First-principles data

When the Σ13[-111](431) symmetrical tilt grain boundary in body-centered cubic tungsten is calculated with r2SCAN meta-GGA (remark: not checked against measurements), the ideal work of separation is 5.02 J/m2.
We ran DFT (PBEsol) on the Σ51 (117)[1-10] symmetric tilt grain boundary in rock-salt MgO (remark: not checked against measurements) and found that its ideal work of separation is 1.11 J/m2.
We ran RPBE on the (21-32) twin boundary in ruthenium with the hexagonal close-packed structure (remark: not checked against measurements) and found that its ideal work of separation is 4.11 J/m2.
When the metal-to-metal interface of bcc Mo(110) with an interfacial H dose of 12.5 × 10¹⁴ at/cm² (bottom layer named first, in-plane close-packed directions parallel) is calculated with DFT (PBEsol) (remark: the same calculation in r2SCAN missed its lab check; an idealized interface), the separation energy per unit area at the weakest plane is 4.53 J/m2.
When Zr (hcp) bicrystal with a (30-32) symmetric tilt boundary, rotation axis [1-210] is calculated with RPBE (remark: not checked against measurements; a lower structure may exist; may depend on the cell's size), the ideal work of separation is 2.56 J/m2.
When the Σ13(431)[-111] symmetric tilt GB in fcc Cu is calculated with DFT (PBEsol) (remark: not checked against measurements), the ideal work of separation is 2.96 J/m2.
We ran r2SCAN meta-GGA on the Σ51 (551)[1-10] symmetric tilt grain boundary in rock-salt TiN (remark: not checked against measurements) and found that its ideal work of separation is 2.76 J/m2.
We ran RPBE on Σ3 [1-10]((55-1)/(117)) asymmetric tilt GB of fcc Ir (remark: not checked against measurements) and found that its ideal work of separation is 4.11 J/m2.